According to HSE06, F substituting for B in Mg2Ir5B2As in P4/mbm (1 in 12) (remark: doubtful) has a ΔE_sub of 1.7 eV. At the r²SCAN+D3(BJ) level, MoReS4 in C2/m shows a DOS within ~0.4 eV of E_F of 0.422 states/eV per atom. According to HISS, the BaAg2SiSe2Te2 (1 1 0) surface in Fmm2 (slab thickness = 3.6 Å) has a CBM depth below vacuum of 3.3 eV. At the PBE0-1/3 level, bromine replacing selenium in ordered MgSe0.25Te0.75 in R3m (1 of 4 replaced) (remark: doubtful) shows a computed maximum gap around the Fermi energy of 2.817 eV, a total spin moment per cell of 0.000 μ_B and a maximum local spin moment of 0.000 μ_B. According to r²SCAN+SOC, hafnium replacing tantalum (site 1 of 2) in ordered Ta2W2.5Mo0.5 in P4/mmm (1 of 16 replaced) (remark: doubtful: it includes the strain energy of another functional's geometry) has a ΔE_sub of 0.8 eV. According to SevenNet-l3i5 (machine-learned potential), NbV3O8 in Pm has a highest Gamma-point phonon wavenumber of the calculated cell of 758.5 1/cm. At the LDA level, the HfVGe (0 0 1) surface in P4/nmm (slab thickness = 21.6 Å) (remark: doubtful: it includes the strain energy of another functional's geometry) shows a surface energy σ of 2.4 J m-2. According to HSE06, a (110)-cut slab of Sc3Pd2Zn (thickness ≈ 9 Å) has a DOS within ~0.2 eV of E_F of 0.570 states/eV per atom. According to PBEsol, Sn substituting for Ge in Ca2Cu3Ge in P63/mmc (1 in 6) has a DOS within ~0.4 eV of E_F of 0.409 states/eV per atom. According to TM, the (100) surface of LaScTiIr2 in I-4m2 (4.3 Å film) (remark: doubtful: it includes the strain energy of another functional's geometry) has a surface energy σ of 1.6 J m-2. According to PBEsol, the KTaO3 (11-20) surface in R-3 (slab thickness = 10.9 Å) has an ionization energy of 6.5 eV. According to PBEsol, a neutral Cl vacancy in Cs2HfF4Cl2 in C2/m (36-atom cell) has a total spin moment per cell of 1 μ_B. According to MS-B86bl, gold replacing palladium in PdAg5 in Cmmm (1 of 6 replaced) (remark: doubtful) has a DOS within ~0.4 eV of E_F of 0.279 states/eV per atom. At the r²SCAN+SOC level, strontium replacing scandium in Sc2IrO6 in P42/mnm (1 of 8 replaced) shows a DOS within ~0.4 eV of E_F of 0.498 states/eV per atom. At the MACE-MPA-0+D3(BJ) (machine-learned potential) level, a two-dimensional structure of delta-GaSe (N = 2 layers) shows a cleavage energy of 0.3 J m-2. At the r²SCAN+D3(BJ)-ATM level, scandium replacing strontium in Sr3MoO6 in R-3 (1 of 12 replaced) shows a total spin moment per cell of 1 μ_B and a maximum local spin moment of 0.533 μ_B. According to PBEsol, the SrNi2Ge (11-20) surface in R-3m (slab thickness = 4.1 Å) has a DOS within ~0.2 eV of E_F of 0.492 states/eV per atom. At the r2SCAN level, ordered V8Al0.5In0.5 in C2/m shows a DOS within ~0.4 eV of E_F of 1.210 states/eV per atom and a V8Al–V8In mixing energy (I4/mmm endmembers as reference) of 3.106 meV per atom. According to HSE06, the (010) surface of Y6SbTe3S2 in C2/m (18.5 Å film) has a computed E_gap of 0.0 eV. At the PET-OMat-S (machine-learned potential) level, Rb2CaZn2S4 in C2/m shows an incompressibility of 29 GPa. At the PBEsol level, the (11-20) surface of LaNiCuGa in R3m (6.3 Å film) shows a computed E_gap of 0.0 eV. According to r²SCAN+D3(BJ), neutral antisite tellurium on the chlorine sublattice in SbTeCl in P3m1 (27-atom cell, chemical potentials of the pure elements) (remark: doubtful) has a formation enthalpy of 1.7 eV. At the MS-B86bl level, PoSe in P4/mmm (remark: doubtful: the cell and its end members may not have kept one structure) shows an enthalpy of mixing ΔH_mix with respect to pure Pm-3m polonium and Pm-3m selenium of -52.88 meV per atom. According to PET-OMat-S (machine-learned potential), gallium replacing silicon (site 4 of 4) in CoPd3Si4 in Pm (1 of 16 replaced) has a ΔE_sub of 0.1 eV.